Relaxed structures from a DFT study of these cases:
- a Si vacancy with added 3 H near the interface of amorphous SiO2 on amorphous InGaZnO4
- a Si vacancy near the interface of amorphous SiO2 on amorphous InGaZnO4

They can include metastable forms and reference structures, such as a clean host or a free molecule. Learned potentials proposed many of the starting structures, and made any amorphous part.

A periodic cell (Ga20H3In20O150Si34Zn20, charge +3), relaxed in r2SCAN:
247
Lattice="11 0 0 0 11 0 0 0 26.3236" pbc="T T T"
O 4.715 10.338 0.041
Si 9.279 10.124 0.09
O 7.587 10.013 0.175
O 9.748 0.59 0.417
O 6.697 1.94 0.41
Zn 8.824 2.184 0.517
O 4.598 3.786 0.533
Zn 0.437 5.837 0.513
O 1.53 7.525 0.484
Ga 6.242 0.203 0.713
O 2.113 2.557 0.682
O 2.069 10.459 0.803
In 5.361 5.84 0.875
O 9.539 6.075 0.958
O 6.603 7.508 1.113
O 9.977 9.083 1.153
Zn 2.998 3.913 1.932
In 8.594 7.61 1.852
Ga 0.902 8.78 1.856
O 9.07 3.315 2.064
O 1.084 4.8 2.132
In 1.902 1.059 2.161
O 6.027 10.842 2.484
O 4.296 5.46 2.656
Zn 4.604 9.43 2.67
Ga 10.703 3.678 2.772
O 2.704 8.503 2.812
O 10.965 7.546 3.063
O 5.998 2.91 3.158
O 0.706 10.279 3.158
O 0.466 2.09 3.291
Zn 7.856 2.562 3.305
O 3.498 10.984 3.331
O 3.151 2.571 3.41
O 8.132 8.582 3.629
Zn 3.671 7.041 3.714
Ga 5.558 4.582 3.76
Zn 0.841 5.979 3.8
Zn 7.448 10.358 3.78
O 7.016 5.708 3.873
In 5.036 1.266 4
O 8.537 0.95 4.116
Ga 2.248 9.877 4.124
O 5.119 8.294 4.252
O 10.356 4.63 4.395
In 10.614 0.661 4.566
In 9.951 8.263 4.735
Zn 6.841 7.479 4.819
O 2.404 6.21 4.941
Ga 2.51 2.219 5.12
In 8.413 4.991 5.298
O 6.255 10.969 5.266
O 1.672 0.582 5.423
O 4.787 4.636 5.431
O 7.303 3.236 5.601
O 2.627 9.101 5.712
O 10.009 10.03 5.734
O 8.635 6.989 5.843
O 4.183 1.845 5.912
Zn 5.089 9.425 5.918
O 1.816 3.61 6.145
Zn 10.866 3.718 6.132
O 0.219 7.231 6.117
In 7.935 1.258 6.243
O 10.129 1.926 6.215
Ga 3.138 4.966 6.236
Ga 1.976 7.559 6.456
Ga 5.666 3.583 6.738
O 6.224 8.026 6.892
O 9.514 4.814 7.241
In 2.053 10.56 7.275
O 3.186 6.467 7.389
Ga 9.977 6.718 7.411
O 6.16 1.903 7.566
Zn 9.898 9.978 7.648
O 4.281 10.193 7.553
Ga 4.555 1.019 7.663
O 6.583 4.964 7.701
O 3.958 3.974 7.783
O 7.886 10.7 7.843
Zn 5.314 6.563 7.935
Ga 7.455 8.838 7.986
Zn 10.526 1.767 8.195
O 1.69 8.685 8.222
O 8.637 2.225 8.335
O 9.2 8.216 8.269
O 0.304 0.01 8.44
O 2.82 1.293 8.396
Ga 8.027 4.003 8.469
Ga 2.551 3.105 8.556
O 0.39 6.247 8.705
O 0.721 3.273 8.867
Ga 7.11 1.21 9.161
In 2.302 7.017 9.37
O 4.463 7.595 9.441
Ga 10.837 4.751 9.544
O 5.177 0.671 9.681
In 4.803 9.606 9.684
O 8.993 4.913 9.83
O 6.858 8.861 9.75
O 6.903 3.117 9.863
Zn 0.922 9.612 9.907
O 3.39 3.129 10.356
Zn 5.238 3.858 10.421
O 6.163 5.709 10.739
O 7.764 0.549 10.796
O 3.292 5.827 10.782
O 2.884 10.112 10.759
In 3.251 1.123 10.914
Ga 7.948 5.878 10.989
In 8.39 9.523 10.971
O 10.379 10.15 10.981
O 1.317 7.999 11.116
Ga 4.787 6.819 11.213
O 0.5 4.965 11.303
O 9.897 2.289 11.488
Zn 2.398 4.34 11.495
In 7.878 2.473 11.648
O 8.898 7.243 11.738
Ga 10.72 0.683 11.922
O 4.774 8.528 12.029
O 1.397 1.466 12.057
O 5.907 2.822 12.283
In 0.132 6.846 12.371
Zn 10.892 3.576 12.481
O 7.91 4.607 12.483
In 2.665 8.873 12.637
O 7.531 9.439 12.931
O 3.819 1.44 13.035
H 8.746 4.816 12.95
O 4.673 5.768 13.203
O 2.486 4.187 13.432
O 2.183 6.839 13.438
Si 5.321 1.873 13.496
Ga 5.686 9.418 13.462
O 9.924 10.904 13.549
O 6.057 0.41 13.62
O 10.283 5.214 13.705
Zn 8.274 7.719 13.65
Zn 7.966 0.189 13.827
O 1.254 9.829 13.822
Si 3.164 5.621 13.895
O 10.221 8.099 13.897
In 2.122 2.101 14.029
In 6.266 4.642 13.993
O 8.399 2.15 14.087
O 0.052 2.584 14.138
Si 10.736 9.63 14.248
O 4.029 9.473 14.384
O 6.524 8.007 14.576
O 5.438 2.912 14.739
O 8.012 5.75 14.904
Si 9.734 2.259 14.956
Si 9.507 5.28 15.088
O 5.807 7.088 15.383
O 3.405 5.607 15.492
O 10.249 9.72 15.823
O 9.533 3.778 15.877
O 2.166 2.236 16.026
Si 3.983 9.847 15.977
H 10.573 7.057 16.112
O 9.978 1.304 16.205
O 5.359 10.657 16.246
O 10.49 6.09 16.253
O 2.691 10.714 16.377
O 7.888 10.853 16.476
O 6.316 7.254 16.742
Si 9.501 10.834 16.727
H 9.658 3.752 16.859
Si 3.42 5.135 17.026
O 4.003 8.566 16.953
Si 2.439 1.132 17.149
Si 6.475 0.263 17.229
O 4.323 3.826 17.162
O 6.255 1.866 17.355
O 1.819 4.983 17.43
Si 0.396 5.612 17.742
Si 4.995 7.574 17.739
Si 4.926 2.579 17.996
O 4.116 6.239 17.981
O 3.751 1.469 18.056
O 1.2 0.989 18.173
O 0.42 7.114 18.284
O 9.917 10.671 18.261
O 10.371 4.53 18.368
O 6.446 10.626 18.706
Si 10.892 0.714 19.057
O 5.704 8.148 19.078
O 9.995 2.07 19.199
O 5.37 3.118 19.449
O 2.525 8.159 19.581
Si 10.239 3.558 19.748
Si 1.083 7.466 19.742
Si 5.828 9.626 19.815
O 4.295 9.975 20.217
O 3.09 4.047 20.342
O 1.239 6.004 20.393
O 0.289 0.108 20.481
O 0.621 3.542 20.546
O 0.119 8.463 20.543
Si 4.667 3.888 20.677
O 9.038 4.122 20.658
O 5.224 5.399 20.839
Si 3.298 8.874 20.838
Si 1.741 4.595 21.017
O 6.658 9.727 21.184
Si 0.592 9.798 21.374
O 4.033 7.696 21.674
O 2.169 9.633 21.705
O 4.872 3.05 22.034
Si 4.99 6.444 22.056
Si 8.754 3.988 22.267
O 6.453 6.996 22.397
O 7.463 3.063 22.496
O 1.886 4.792 22.597
O 6.018 0.839 22.749
O 10.801 9.887 22.745
Si 6.702 10.369 22.707
O 8.884 8.067 22.811
O 10.121 3.447 22.935
Si 6.042 2.429 22.969
O 8.501 5.442 22.973
O 8.286 10.625 23.001
Si 7.829 6.918 23.203
O 4.325 5.608 23.297
Si 9.383 9.512 23.389
Si 2.867 5.104 23.849
O 6.052 9.393 23.794
O 5.725 2.843 24.504
Si 10.525 3.462 24.52
O 2.905 3.732 24.719
O 2.302 6.392 24.668
O 0.69 2.373 24.767
O 7.557 6.957 24.808
O 2.795 9.129 25.042
O 9.615 9.463 24.973
O 2.944 0.954 25.104
O 10.863 4.949 25.121
O 9.074 3.198 25.24
Si 2.196 2.402 25.388
In 8.671 5.291 25.623
In 6.154 8.498 25.607
Si 2.717 7.613 25.662
Si 3.114 10.509 25.874
Si 5.906 3.233 26.065
O 4.273 7.308 26.122
O 6.827 4.582 26.258

A periodic cell (Ga20H3In20O150Si34Zn20, charge +3), relaxed in r2SCAN:
247
Lattice="11 0 0 0 11 0 0 0 26.3236" pbc="T T T"
O 4.715 10.341 0.036
Si 9.283 10.129 0.103
O 7.59 10.02 0.166
O 9.742 0.597 0.436
O 6.684 1.945 0.371
Zn 8.814 2.192 0.522
O 4.592 3.802 0.526
Zn 0.438 5.829 0.526
O 1.523 7.524 0.487
Ga 6.242 0.21 0.704
O 2.111 2.552 0.679
O 2.073 10.461 0.8
In 5.359 5.849 0.894
O 9.54 6.073 0.964
O 6.601 7.517 1.124
O 9.97 9.083 1.168
Zn 2.995 3.907 1.933
In 8.595 7.603 1.862
Ga 0.897 8.765 1.871
O 9.066 3.308 2.076
O 1.083 4.79 2.139
In 1.905 1.05 2.16
O 6.03 10.835 2.471
O 4.291 5.451 2.667
Zn 4.605 9.417 2.667
Ga 10.702 3.665 2.78
O 2.699 8.489 2.815
O 5.995 2.897 3.143
O 10.961 7.53 3.073
O 0.709 10.268 3.155
O 0.472 2.08 3.296
Zn 7.857 2.564 3.336
O 3.501 10.964 3.332
O 3.153 2.551 3.4
O 8.131 8.566 3.639
Zn 3.66 7.03 3.728
Ga 5.556 4.564 3.761
Zn 0.838 5.963 3.817
Zn 7.452 10.345 3.764
O 7.013 5.691 3.878
In 5.04 1.25 3.991
O 8.543 0.93 4.107
Ga 2.248 9.864 4.131
O 5.117 8.278 4.244
O 10.355 4.616 4.4
In 10.617 0.642 4.562
Zn 6.839 7.461 4.818
In 9.95 8.241 4.751
O 2.403 6.19 4.957
Ga 2.509 2.194 5.111
In 8.41 4.978 5.309
O 6.258 10.948 5.25
O 1.677 0.554 5.418
O 4.784 4.604 5.432
O 7.31 3.208 5.574
O 2.611 9.071 5.715
O 10.011 10.014 5.734
O 4.182 1.82 5.904
O 8.633 6.974 5.855
Zn 5.099 9.408 5.905
O 1.816 3.586 6.13
Zn 10.867 3.694 6.136
O 0.221 7.213 6.134
In 7.944 1.23 6.233
O 10.133 1.9 6.214
Ga 3.137 4.934 6.241
Ga 1.979 7.532 6.485
Ga 5.664 3.542 6.729
O 6.221 7.995 6.879
O 9.518 4.789 7.232
In 2.053 10.525 7.275
O 3.199 6.431 7.402
Ga 9.988 6.687 7.428
O 6.165 1.859 7.534
O 4.285 10.155 7.541
Zn 9.89 9.958 7.648
Ga 4.556 0.984 7.651
O 6.585 4.931 7.676
O 3.96 3.934 7.789
O 7.881 10.66 7.825
Zn 5.319 6.521 7.904
Ga 7.462 8.793 7.975
Zn 10.524 1.736 8.201
O 1.731 8.641 8.245
O 8.631 2.187 8.327
O 9.21 8.192 8.278
O 2.826 1.255 8.392
O 0.309 10.974 8.435
Ga 8.017 3.97 8.47
Ga 2.553 3.066 8.564
O 0.42 6.206 8.706
O 0.724 3.242 8.841
Ga 7.105 1.147 9.134
In 2.333 6.956 9.405
Ga 10.843 4.71 9.54
O 4.5 7.513 9.46
O 5.18 0.629 9.654
O 6.849 8.826 9.729
In 4.806 9.554 9.658
O 6.865 3.074 9.816
O 9.004 4.882 9.796
Zn 0.919 9.563 9.896
O 3.356 3.103 10.375
Zn 5.216 3.824 10.427
O 2.922 10.061 10.74
O 7.755 0.472 10.776
In 3.272 1.079 10.903
O 6.222 5.617 10.907
O 3.315 5.776 10.875
In 8.399 9.429 10.959
O 10.374 10.101 10.963
Ga 8.044 5.696 11.143
O 1.338 7.97 11.12
Ga 4.844 6.778 11.227
O 0.454 4.935 11.312
O 9.909 2.256 11.387
Zn 2.296 4.281 11.505
In 7.873 2.413 11.573
O 8.92 7.196 11.739
Ga 10.713 0.673 11.862
O 1.42 1.345 12.011
O 4.78 8.484 12.055
O 5.878 2.734 12.235
In 0.111 6.862 12.359
Zn 10.395 3.765 12.487
O 8.173 4.372 12.481
In 2.67 8.884 12.627
O 7.518 9.368 12.925
O 3.786 1.407 13.049
O 4.791 5.759 13.267
O 2.274 6.854 13.436
Si 5.294 1.82 13.49
O 2.574 4.18 13.485
Ga 5.674 9.391 13.475
O 9.938 10.911 13.511
O 6.025 0.349 13.604
Zn 7.96 0.141 13.725
In 6.449 4.466 13.724
Zn 8.27 7.671 13.67
O 10.571 5.323 13.805
Si 3.241 5.618 13.772
O 1.274 9.83 13.844
In 2.015 2.079 13.937
O 10.223 8.133 13.886
O 10.957 2.61 14.029
O 8.33 2.058 14.077
Si 10.743 9.65 14.235
O 4.021 9.432 14.423
O 5.484 2.896 14.69
O 8.081 5.868 14.745
O 6.524 8.063 14.694
Si 9.682 2.248 14.899
Si 9.548 5.343 14.996
O 3.576 5.838 15.51
H 4.301 6.529 15.491
O 5.883 7.1 15.503
O 9.462 3.819 15.766
O 10.24 9.764 15.809
O 2.139 2.202 15.94
Si 3.978 9.85 16
O 9.953 1.35 16.188
H 10.459 7.116 16.167
O 10.401 6.145 16.299
O 5.342 10.672 16.279
O 2.68 10.691 16.426
O 7.878 10.866 16.531
H 9.482 3.771 16.745
Si 9.496 10.874 16.72
O 6.351 7.305 16.874
O 4.019 8.552 16.974
Si 2.417 1.152 17.108
O 4.289 3.863 17.09
Si 3.425 5.186 17.091
Si 6.464 0.291 17.247
O 6.242 1.901 17.338
O 1.81 5.076 17.276
Si 0.372 5.667 17.699
Si 5.012 7.63 17.839
O 3.726 1.53 18.011
Si 4.911 2.619 17.952
O 4.136 6.267 18.037
O 1.192 1.062 18.152
O 0.467 7.15 18.279
O 9.935 10.711 18.25
O 10.419 4.566 18.377
O 6.4 10.689 18.742
Si 10.9 0.757 19.046
O 9.994 2.107 19.209
O 5.688 8.207 19.176
O 5.351 3.208 19.386
O 2.548 8.191 19.615
Si 10.257 3.595 19.747
Si 1.098 7.5 19.752
Si 5.816 9.706 19.88
O 3.091 4.106 20.308
O 4.284 10.031 20.297
O 1.241 6.04 20.409
O 0.322 0.142 20.46
O 0.121 8.5 20.534
O 0.635 3.565 20.554
Si 4.668 3.939 20.65
O 9.057 4.17 20.654
O 5.22 5.449 20.84
Si 3.293 8.907 20.892
Si 1.746 4.627 21.02
O 6.676 9.797 21.224
Si 0.582 9.836 21.371
O 4.027 7.726 21.722
O 2.148 9.651 21.745
O 4.883 3.072 21.986
Si 4.992 6.472 22.08
Si 8.762 4.024 22.26
O 6.455 7.026 22.411
O 7.463 3.104 22.473
O 1.908 4.803 22.596
O 10.768 9.947 22.725
O 6.009 0.883 22.784
O 8.875 8.11 22.821
Si 6.694 10.415 22.759
O 10.119 3.467 22.935
Si 6.041 2.479 22.957
O 8.512 5.476 22.97
O 8.269 10.668 23.08
Si 7.836 6.947 23.213
O 4.339 5.612 23.309
Si 9.379 9.549 23.412
O 6.026 9.421 23.815
Si 2.878 5.106 23.858
O 5.719 2.921 24.48
Si 10.521 3.469 24.522
O 2.904 3.728 24.715
O 2.309 6.392 24.675
O 0.685 2.376 24.763
O 7.563 6.976 24.818
O 2.792 9.127 25.041
O 9.651 9.475 24.988
O 2.941 0.953 25.095
O 10.863 4.953 25.126
O 9.07 3.204 25.241
Si 2.192 2.4 25.386
In 8.671 5.298 25.628
In 6.147 8.506 25.621
Si 2.715 7.616 25.67
Si 3.114 10.51 25.87
Si 5.9 3.257 26.056
O 4.271 7.314 26.136
O 6.829 4.596 26.275

A periodic cell (Ga20H3In20O150Si34Zn20, charge +4, net moment 1 μB), relaxed in r2SCAN:
247
Lattice="11 0 0 0 11 0 0 0 26.3236" pbc="T T T"
Si 9.303 10.132 0.061
O 4.696 10.285 0.142
O 7.609 9.986 0.167
O 9.746 0.567 0.545
O 6.73 1.926 0.454
Zn 0.442 5.817 0.499
O 1.546 7.489 0.472
Zn 8.845 2.178 0.587
O 4.639 3.748 0.583
Ga 6.27 0.182 0.691
O 2.134 2.525 0.739
In 5.387 5.814 0.827
O 2.018 10.409 0.825
O 9.536 6.056 0.963
O 6.578 7.518 1.128
O 10.013 9.043 1.081
In 8.581 7.619 1.795
Ga 0.895 8.799 1.762
Zn 3.038 3.904 1.922
O 9.117 3.33 2.134
In 1.872 1.04 2.187
O 1.114 4.802 2.151
O 6.04 10.882 2.481
O 4.335 5.47 2.649
Zn 4.627 9.453 2.568
O 2.761 8.488 2.741
Ga 10.751 3.694 2.822
O 0.025 7.595 3.067
O 6.032 2.938 3.208
O 0.71 10.286 3.199
Zn 7.881 2.596 3.342
O 3.475 10.992 3.342
O 0.506 2.115 3.39
O 3.176 2.611 3.45
O 8.183 8.633 3.586
Zn 3.737 7.056 3.667
Zn 7.473 10.397 3.733
Ga 5.596 4.625 3.752
Zn 0.893 6.023 3.754
O 7.054 5.747 3.869
In 5.013 1.294 3.96
Ga 2.281 9.771 4.042
O 8.582 0.981 4.163
O 5.144 8.346 4.228
O 10.45 4.636 4.474
In 10.644 0.668 4.621
In 9.988 8.316 4.718
Zn 6.885 7.544 4.766
O 2.44 6.269 4.92
Ga 2.522 2.274 5.144
O 6.266 0.016 5.229
In 8.488 5.052 5.257
O 1.612 0.724 5.532
O 4.845 4.71 5.456
O 7.373 3.303 5.62
O 2.598 9.149 5.701
O 8.659 7.047 5.818
O 9.997 10.067 5.782
O 4.215 1.926 5.91
Zn 5.107 9.484 5.874
O 0.233 7.271 6.138
In 7.862 1.244 6.206
Ga 3.182 5.046 6.177
O 1.91 3.661 6.292
Zn 10.921 3.812 6.267
O 10.066 2.016 6.375
Ga 1.984 7.604 6.476
Ga 5.758 3.633 6.713
O 6.262 8.12 6.864
O 9.506 4.908 7.268
In 2.072 10.606 7.269
O 3.191 6.467 7.386
Ga 9.986 6.793 7.434
O 6.222 1.938 7.536
O 4.283 10.286 7.492
Ga 4.562 1.118 7.637
Zn 9.913 10.026 7.707
O 6.589 5.013 7.77
Zn 5.329 6.651 7.798
O 4.134 3.993 7.919
O 7.885 10.783 7.874
Ga 7.453 8.905 8.025
O 1.723 8.718 8.23
Zn 10.609 1.806 8.322
O 8.734 2.348 8.337
O 9.187 8.274 8.28
O 0.347 0.057 8.445
O 2.818 1.372 8.384
Ga 2.543 3.199 8.491
Ga 8.104 4.145 8.501
O 0.708 3.385 8.816
O 0.393 6.309 8.752
Ga 7.071 1.171 9.178
O 4.457 7.715 9.274
In 2.303 7.041 9.394
O 5.185 0.761 9.612
In 4.766 9.723 9.605
Ga 10.879 4.827 9.656
O 6.947 3.105 9.818
Zn 5.193 4.056 9.797
O 6.806 8.951 9.77
O 9.025 5.001 9.917
Zn 0.935 9.62 9.927
O 3.365 3.219 10.293
O 6.196 5.742 10.649
O 2.9 10.185 10.717
O 7.774 0.529 10.808
In 3.127 1.232 10.814
O 3.431 5.916 10.768
O 10.3 10.199 10.782
Ga 4.913 6.984 10.934
Ga 7.944 5.925 11.107
In 8.357 9.467 11.093
O 1.403 8.04 11.179
O 9.799 2.455 11.328
O 0.688 4.974 11.339
Zn 2.652 4.407 11.628
Ga 10.519 0.785 11.677
In 7.781 2.457 11.69
O 8.773 7.408 11.731
O 1.223 1.554 11.89
O 4.807 8.553 11.952
O 5.848 2.849 12.391
Zn 10.916 3.601 12.449
O 7.898 4.7 12.63
In 0.446 6.783 12.55
In 2.71 8.97 12.635
O 3.663 1.352 12.924
H 8.793 4.914 13.025
O 5.979 0.338 13.346
O 7.457 9.268 13.294
Ga 5.628 9.512 13.338
O 9.832 10.961 13.29
Si 5.152 1.758 13.422
O 2.768 4.245 13.499
O 2.464 6.89 13.479
O 10.23 5.405 13.594
Zn 8.61 7.767 13.734
O 10.543 8.355 13.674
O 1.361 10.304 13.716
O 8.195 2.05 13.919
In 1.802 1.577 13.956
Zn 7.876 0.107 14.057
O 10.859 2.668 14.111
O 5.004 5.739 14.051
Si 10.822 9.896 14.082
In 6.542 4.048 14.208
Si 3.241 5.618 14.185
O 4.095 9.307 14.384
O 5.319 2.542 14.823
H 5.305 6.308 14.81
Si 9.444 2.535 14.877
Si 9.628 5.462 15.138
O 8.465 6.567 15.177
O 8.791 4.018 15.275
O 10.342 10.09 15.626
O 3.105 5.707 15.768
O 2.137 2.024 15.854
Si 4.024 9.711 16.007
O 9.69 1.611 16.166
O 10.852 5.474 16.157
O 5.39 10.569 16.155
O 7.867 10.858 16.278
O 6.046 6.92 16.376
H 7.018 6.867 16.351
O 2.711 10.551 16.37
Si 9.486 0.057 16.603
O 4.09 8.433 16.955
Si 2.408 1.014 17.068
O 4.357 3.778 17.108
Si 6.479 0.212 17.16
Si 3.373 5.05 17.228
O 6.237 1.798 17.331
Si 0.392 5.369 17.687
Si 5.105 7.383 17.661
O 1.886 4.729 17.78
O 7.428 4.518 17.921
O 3.714 1.401 17.953
Si 4.894 2.507 17.957
O 1.142 0.938 18.056
O 4.201 6.126 18.114
O 9.836 10.751 18.121
O 0.42 6.886 18.244
O 10.367 4.451 18.517
O 7.493 5.514 18.598
O 6.51 10.531 18.609
O 5.923 8.034 18.905
Si 10.868 0.671 19.009
O 9.987 1.985 19.316
O 5.286 2.986 19.445
O 2.497 7.981 19.489
Si 1.041 7.298 19.677
Si 5.888 9.49 19.695
Si 10.24 3.491 19.817
O 4.322 9.762 20.009
O 3.091 4.026 20.411
O 0.098 8.357 20.444
O 0.33 10.965 20.359
O 1.215 5.961 20.554
O 0.613 3.443 20.653
Si 4.658 3.788 20.694
O 9.025 4.035 20.75
Si 3.307 8.707 20.695
O 5.32 5.259 20.858
Si 1.713 4.525 21.075
O 6.636 9.641 21.112
Si 0.622 9.665 21.262
O 4.092 7.578 21.564
O 2.208 9.496 21.582
Si 5.03 6.344 22.023
O 4.867 2.954 22.057
Si 8.757 3.914 22.338
O 6.481 6.917 22.413
O 7.458 3.012 22.611
Si 6.721 10.294 22.628
O 6.036 0.76 22.718
O 1.879 4.654 22.672
O 10.85 9.794 22.655
O 8.923 7.999 22.854
O 8.311 10.55 22.877
Si 6.033 2.341 22.989
O 10.121 3.366 23.009
O 8.518 5.369 23.093
Si 7.85 6.867 23.229
O 4.335 5.549 23.284
Si 9.431 9.483 23.32
O 6.088 9.348 23.762
Si 2.887 5.045 23.857
O 5.681 2.703 24.542
Si 10.557 3.41 24.57
O 2.322 6.35 24.661
O 0.722 2.325 24.835
O 2.945 3.711 24.803
O 7.569 6.949 24.841
O 9.658 9.579 24.914
O 2.804 9.102 25.061
O 2.973 0.921 25.177
O 10.894 4.908 25.151
O 9.118 3.16 25.323
Si 2.229 2.377 25.433
In 8.698 5.26 25.594
Si 2.732 7.57 25.641
In 6.166 8.465 25.569
Si 3.105 10.465 25.912
Si 5.918 3.187 26.063
O 4.291 7.278 26.102
O 6.828 4.552 26.196

A periodic cell (Ga20H3In20O150Si34Zn20, charge +4, net moment 1 μB), relaxed in r2SCAN:
247
Lattice="11 0 0 0 11 0 0 0 26.3236" pbc="T T T"
Si 9.33 10.104 0.041
O 4.763 10.285 0.05
O 7.64 9.989 0.117
O 6.748 1.908 0.418
O 9.773 0.565 0.458
Zn 0.463 5.808 0.538
O 1.554 7.497 0.496
Zn 8.852 2.166 0.593
O 4.661 3.757 0.554
Ga 6.294 0.167 0.703
O 2.174 2.532 0.723
O 2.101 10.433 0.817
In 5.412 5.807 0.872
O 9.549 6.027 0.966
O 6.628 7.495 1.124
O 10.013 9.047 1.099
In 8.62 7.596 1.835
Ga 0.917 8.765 1.843
Zn 3.016 3.907 1.951
In 1.892 1.038 2.178
O 9.053 3.279 2.154
O 1.077 4.779 2.167
O 6.041 10.824 2.475
O 4.295 5.455 2.645
Zn 4.614 9.419 2.659
Ga 10.707 3.669 2.828
O 2.721 8.49 2.805
O 10.955 7.539 3.054
O 5.974 2.904 3.151
O 0.706 10.265 3.156
O 0.438 2.058 3.292
O 3.499 10.972 3.338
O 3.123 2.577 3.448
Zn 7.826 2.584 3.428
O 8.143 8.599 3.6
Zn 3.669 7.027 3.71
Ga 5.543 4.58 3.758
Zn 0.813 5.977 3.826
Zn 7.437 10.354 3.787
O 7.006 5.693 3.879
In 5.014 1.267 3.991
Ga 2.248 9.848 4.107
O 8.515 0.934 4.169
O 5.121 8.287 4.267
O 10.375 4.593 4.463
In 10.612 0.664 4.608
In 9.944 8.267 4.731
Zn 6.846 7.483 4.807
O 2.393 6.205 4.935
Ga 2.519 2.236 5.163
In 8.409 4.999 5.317
O 6.236 10.962 5.254
O 1.662 0.614 5.431
O 4.761 4.628 5.43
O 7.295 3.225 5.554
O 2.591 9.088 5.702
O 8.589 7.013 5.81
O 10.058 10.016 5.75
O 4.206 1.891 5.923
Zn 5.063 9.411 5.932
O 0.175 7.175 6.094
Ga 3.144 5.014 6.242
In 7.893 1.26 6.296
O 10.067 1.935 6.266
O 1.851 3.604 6.284
Zn 10.85 3.74 6.268
Ga 1.914 7.565 6.466
Ga 5.654 3.567 6.707
O 6.207 8.064 6.937
O 9.436 4.841 7.255
In 2.023 10.558 7.258
O 3.142 6.48 7.393
Ga 9.934 6.727 7.43
O 4.237 10.221 7.517
O 6.155 1.913 7.556
Ga 4.531 1.043 7.687
O 6.517 4.967 7.701
Zn 9.862 9.973 7.663
O 3.999 3.986 7.888
O 7.881 10.734 7.869
Zn 5.311 6.638 7.996
Ga 7.419 8.886 8.052
O 1.594 8.688 8.181
O 2.753 1.325 8.324
Zn 10.409 1.762 8.252
O 9.156 8.227 8.258
O 0.268 0.044 8.417
O 8.556 2.285 8.444
Ga 2.407 3.141 8.433
Ga 7.926 4.058 8.574
O 0.339 6.239 8.693
O 0.57 3.312 8.764
Ga 7.027 1.248 9.242
In 2.234 7.018 9.366
O 4.355 7.657 9.431
O 5.12 0.699 9.626
Ga 10.736 4.769 9.577
In 4.716 9.65 9.702
Zn 4.951 4.157 9.833
O 6.785 8.959 9.797
O 6.665 3.179 9.891
O 8.894 5.026 9.853
Zn 0.8 9.636 9.873
O 3.181 3.159 10.249
O 6.119 5.866 10.605
O 3.324 5.738 10.65
O 2.736 10.171 10.667
In 2.986 1.191 10.764
O 10.209 10.272 10.808
O 7.681 0.605 10.908
Ga 7.858 5.927 11.119
O 1.252 8.059 11.052
In 8.284 9.509 11.119
Ga 4.704 6.839 11.226
O 0.478 5.008 11.266
O 9.634 2.539 11.447
Zn 2.373 4.334 11.541
Ga 10.38 0.883 11.686
In 7.604 2.635 11.71
O 8.825 7.379 11.727
O 1.105 1.597 11.855
O 4.624 8.635 11.92
In 0.078 6.89 12.331
Zn 10.748 3.73 12.53
O 5.765 2.837 12.646
O 7.832 4.685 12.564
In 2.511 9.005 12.593
O 3.543 1.269 12.86
H 8.685 4.891 13.009
O 4.45 6.123 13.184
O 9.708 0.049 13.332
O 5.896 0.268 13.303
O 7.356 9.231 13.252
Ga 5.516 9.459 13.317
O 2.381 4.342 13.436
O 2.019 7.029 13.436
Si 5 1.636 13.456
O 10.165 5.426 13.596
O 10.411 8.464 13.627
O 1.261 10.38 13.7
H 5.234 5.981 13.845
Zn 8.529 7.8 13.775
Zn 7.787 0.16 13.947
In 1.719 1.678 13.903
Si 2.963 5.778 13.922
O 10.768 2.651 14.126
Si 10.728 9.971 14.08
O 8.059 2.129 14.222
O 4.026 9.302 14.432
In 6.473 3.625 14.677
O 5.024 2.181 14.958
Si 9.44 2.588 15.027
O 6.138 5.568 14.965
Si 9.662 5.532 15.157
H 6.993 6.022 15.163
O 8.55 6.674 15.262
O 8.925 4.082 15.488
O 3.286 5.759 15.511
O 10.344 10.131 15.656
O 2.051 2.107 15.82
Si 3.987 9.755 16.011
O 10.96 5.639 16.097
O 9.724 1.64 16.29
O 5.404 10.492 16.254
O 2.733 10.665 16.395
O 7.885 10.849 16.353
Si 9.495 0.077 16.648
Si 2.417 1.146 17.033
O 4.575 3.895 16.971
Si 3.469 5.074 16.957
O 3.936 8.468 16.985
Si 6.501 0.207 17.186
O 6.294 1.812 17.319
O 2 4.611 17.489
Si 0.58 5.393 17.553
O 3.728 1.581 17.901
Si 4.967 2.607 17.884
O 1.213 1.018 18.101
O 4.04 6.143 18.063
O 0.905 6.899 18.122
O 7.457 5.8 18.247
O 9.884 10.807 18.174
Si 4.212 7.692 18.341
O 10.513 4.636 18.503
O 8.171 6.65 18.704
O 6.518 10.575 18.672
Si 10.909 0.777 19.003
O 5.539 8.173 19.132
O 10.071 2.127 19.286
O 5.379 3.133 19.357
O 2.92 8.096 19.475
Si 1.35 7.328 19.586
Si 10.291 3.644 19.773
Si 5.901 9.646 19.83
O 0.392 8.431 20.227
O 4.4 10.075 20.335
O 0.336 0.062 20.378
O 3.114 3.855 20.401
O 1.631 6.08 20.521
Si 4.704 3.829 20.642
O 0.619 3.645 20.667
O 9.068 4.146 20.721
O 5.136 5.392 20.817
Si 3.475 8.916 20.945
Si 1.844 4.563 21.074
Si 0.644 9.726 21.198
O 6.772 9.68 21.167
O 2.208 9.572 21.622
O 4.14 7.716 21.765
O 5.024 3.019 21.991
Si 5.043 6.386 22.087
Si 8.834 3.943 22.315
O 6.538 6.878 22.359
O 7.573 2.988 22.572
O 10.836 9.704 22.558
O 1.977 4.725 22.659
Si 6.787 10.323 22.7
O 6.089 0.784 22.752
O 8.927 7.996 22.832
Si 6.13 2.377 22.977
O 10.191 3.396 22.994
O 8.368 10.577 22.982
O 8.559 5.37 23.105
Si 7.872 6.859 23.236
Si 9.462 9.452 23.337
O 4.402 5.582 23.352
O 6.121 9.324 23.756
Si 2.94 5.068 23.898
O 5.759 2.782 24.507
Si 10.601 3.413 24.568
O 2.353 6.359 24.694
O 0.77 2.33 24.812
O 2.987 3.707 24.783
O 7.571 6.944 24.832
O 9.755 9.512 24.916
O 3.019 0.928 25.141
O 2.829 9.1 25.057
O 10.924 4.912 25.154
O 9.166 3.145 25.322
Si 2.273 2.375 25.428
In 8.717 5.253 25.594
In 6.169 8.471 25.602
Si 2.751 7.584 25.682
Si 3.157 10.476 25.895
Si 5.952 3.197 26.062
O 4.307 7.286 26.146
O 6.876 4.548 26.235
